| crystal | case | method | mean outward shift of the defect site's first shell of neighbours [Å] | largest shift of a host atom [Å] |
|---|---|---|---|---|
| 2H-WSe2 | neutral W antisite on the Se site, periodic cell with 24 atoms | r2SCAN+rVV10 | -0.155 | 0.156 |